1. YScInN3 (Imm2): LDA (remark: doubtful: it includes the strain energy of another functional's geometry) relative energy vs. the C2/m ordering with 71% heteroatomic pairs -14.85 meV atom⁻¹